Computed values

Within r²SCAN+rVV10 with HSE06 band edges, a substitutional F impurity at the S site (FS) in wurtzite CdS in P6₃mc (remark: this method missed its lab check) is found to have a (+/-) transition level above the valence band of 2.03 eV and a (+/-) transition level below the conduction band of 0.20 eV. Within B3LYP-D4/C-PCM, the third intermediate in the aqueous cleavage of the Sb-O bond of Sb(OH)2-OSb(OH)2 (a cluster model of the native oxide of a III-V compound of Sb) by acid hydrolysis with H3O⁺ (3 further explicit waters, etchant at 1 mol/L, associative path; at this point: adduct) is found to have a Sb–O_LG distance (LG: leaving group) of 2.595 Å. Within r2SCAN, a Lu-on-Al antisite (LuAl) in cubic LuAl₃ in Pm3̄m is found to have a relaxation volume in a 108-site supercell of 17.0 Å3 and a Bader net charge of the lutetium atom in the antisite defect of 1.05 e. Within transition-state theory on r²SCAN+rVV10, the reaction [C2H3O2]* + Mo(cht)(CO)3 → [C2H3O2]Mo(cht)(CO)2* + CO (Mo(cht)(CO)3 = tricarbonyl(cycloheptatriene)molybdenum) at a full inhibitor layer of acetic acid (bound by AcOH + OH* → C2H3O2* + H2O; 3.4 per nm²), less one molecule per cell, on amorphous SiO₂ surface bearing 4.1 OH groups per nm² (1.45 nm² periodic slab, gas held at 10 Pa) (remark: not checked against measurements; an unconfirmed saddle; one patch of a glass that a learned potential made; the slab has a lower form; with estimated vibrations) is found to have an Arrhenius activation energy at 250 °C, relative to the adsorbed state of 1.61 eV, a log10(A / s⁻¹) for the reaction from the adsorbed state at 250 °C of 13.1, a log k (base 10, k in s⁻¹) for the surface reaction from the adsorbed state at 250 °C of -2.4, a log10 of the reverse rate constant in s⁻¹ at 250 °C of 9.9 and a log10 of the reactive sticking coefficient at 250 °C of -13.9.